Calculated properties

At the r2SCAN+D3(BJ) level, TlInNP (space group R3m) (at 3 GPa) (remark: doubtful) shows a mean Fermi velocity of 3.636 10⁵ m/s.
According to r2SCAN+rVV10, intermetallic PdLi3 (space group Pm-3m, cubic) (remark: doubtful) has a mean Fermi velocity of 8.167 10⁵ m/s.
At the PBE+D3(BJ) level, the copper aluminum oxide CuAlO2 (space group P4/mmm, tetragonal) shows a mean Fermi velocity of 1.796 10⁵ m/s.
According to LDA, 1T-PdSe2 (space group P-3m1) (at 3 GPa) (remark: doubtful) has a mean Fermi velocity of 5.547 10⁵ m/s.
According to LDA, simple cubic Sb (under 3 GPa) has a mean Fermi velocity of 16.24 10⁵ m/s.
In experiments on Fe (Fm-3m), the ordered moment is 0.7 μB (γ (fcc), for Fe, approximate, metastable γ-Fe at low temperature). According to PBE, fcc Fe (remark: not the ground state) has a mean Fermi velocity of 3.685 10⁵ m/s, a spin polarisation near the Fermi level of 16.46 % and a largest spin moment on one atom of 1.078 μB.
According to PBEsol, LiRhPtBi (space group F-43m) (at 6 GPa) has a mean Fermi velocity of 3.002 10⁵ m/s.
At the PBEsol level, GeSb (space group Fm-3m, cubic) shows a mean Fermi velocity of 14.30 10⁵ m/s, a shear modulus (Hill average) of 36.93 GPa, a Young's modulus (Hill average) of 94.37 GPa, an elastic constant C11 of 175.8 GPa, an elastic constant C12 of 18.19 GPa and an elastic constant C44 of 21.01 GPa.